compound & case & theory & remark & result \\
\hline
reaction Ru(CH3)Cp(CO)2* → Ru(CH3)Cp(CO)* + CO* on Ru(0001) & - & rev-vdW-DF2 & the saddle has no imaginary mode on a rigid slab; it probably has a faster way to split & length of the breaking Ru-C bond in the transition state 2.36 angstrom; net Bader charge on the adsorbate in the activated complex -0.52 e; change in forward activation energy on including zero-point energy 0.00 eV \\
reaction Ru(acac)2(CO)* → Ru(acac)2* + CO* on Ru/Si-terminated CsCl-type RuSi(110) & acac: acetylacetonate & rev-vdW-DF2 & - & length of the breaking Ru-C bond in the transition state 2.66 angstrom; imaginary frequency of the transition state (magnitude, rigid slab) 73 1/cm; net Bader charge on the adsorbate in the activated complex -0.75 e; change in forward activation energy on including zero-point energy -0.07 eV \\
the reaction Ru(acac)2* → Ru(acac)* + acac* on Al-terminated RuAl(100) & acac: acetylacetonate & rev-vdW-DF2 & - & length of the breaking Ru-C bond in the transition state 3.15 angstrom; imaginary frequency of the transition state (magnitude, rigid slab) 59 1/cm; net Bader charge on the adsorbate in the activated complex -3.64 e; change in forward activation energy on including zero-point energy -0.01 eV \\